First-principles data

At the DFT (PBE) level, cubic TiBaO3 ((001)-plane biaxial strain: -3%) (remark: doubtful) shows a hole effective mass (harmonic mean over directions) of 1.166 mₑ.
According to GLLB-SC, Li2AsPS6 (Cm) ((100)-plane biaxial strain: +1%) has a hole effective mass (harmonic mean over directions) of 1.317 mₑ.
At the DFT (PBEsol) level, 4H-SiC (ε_[1-100] = +1.6%, uniaxial) shows a hole effective mass (harmonic mean over directions) of 0.727 mₑ, a strain energy E_s of 3.483 meV per atom and a uniaxial normal stress (compression negative) of 7.302 GPa. As measured, unstrained SiC (4H, P63mc) has a hole mass of 1 m_e (300 K).
At the DFT (LDA) level, ZnSnO2 (Imma) shows a mean atomic volume of 16 A^3/atom.
According to DFT (PBE), Hf2Zr2C3N (R3m) (+0.75% uniaxial strain along [0001]) has an average transverse strain of -0.148 %.
At the DFT (PBE) level, Mg2SSe (P3m1) shows a theoretical band gap of 2.9 eV.
According to DFT (LDA), HfTa (P4/mmm) has a mean atomic volume of 19 A^3/atom.
According to PBE0@PBE, Al3AsSb2 (Imm2) ((001)-plane biaxial strain: -1%) has a theoretical E_g^dir of 2.413 eV.